Computed values

| formula | case | functional | remark | lower-bound log₁₀ uptake-rate ratio, oxidised W/Si3N4, at 250 °C | lower-bound log₁₀ uptake-rate ratio, oxidised W/Si3N4, at 400 °C | lower-bound log₁₀ uptake-rate ratio, oxidised W/Si3N4, at 550 °C | upper limit of the base-10 logarithm of the uptake rate on oxidised tungsten relative to Si3N4 at 250 °C | upper limit of the base-10 logarithm of the uptake rate on oxidised tungsten relative to Si3N4 at 400 °C | upper limit of the base-10 logarithm of the uptake rate on oxidised tungsten relative to Si3N4 at 550 °C |
|---|---|---|---|---|---|---|---|---|---|
| amorphous WO3 with 4.1 OH per nm² (a model of tungsten's native oxide) versus amorphous Si3N4 with 4.3 NH2 and 4.3 NH per nm² | initial uptake of MoF6 with no inhibitor, precursor at 10 Pa | transition-state theory on r2SCAN+rVV10 (no better than guessing on published processes) | this method missed its lab check on sticking probabilities; first steps on ideal surfaces, not a film's selectivity; one patch of a glass that a learned potential made; the limits are for a further step that takes 1 s or no time; the slab has a lower form; this approach missed its lab check on selectivity; uptake on oxidised W may be too high | -7.3 | -6.1 | -4.8 | 0.2 | 1.0 | 1.7 |